Formula & Symmetry & Method & Result \\
\hline
BC$_{9}$N$_{2}$Br$_{2}$Cl$_{5}$F$_{2}$ & P$\bar{1}$ & r²SCAN+rVV10 shifted to the HSE06 gap & refractive index at 589 nm in a direction 38° from the b axis 1.63; real part of the refractive index at 589 nm with the electric field 15° off the a axis 2.34; n (λ = 589 nm, E at 49° to c) 4.51 \\
Nb7Zn6 & R-3m & r2SCAN meta-GGA & mean atoms-in-molecules (AIM) basin volume for Nb 17.1 Å³; mean atoms-in-molecules (AIM) basin volume for Zn 14.6 Å³ \\
La$_{2}$CuPtO$_{6}$ (lanthanum copper platinum oxide) & C2/m & r²SCAN+U & avg. spin mag. moment per Cu (own + induced) 1 Bohr magnetons \\
FeW(PO4)2 & P21/m & r²SCAN+U & magnetic moment 0.0 μB per atom \\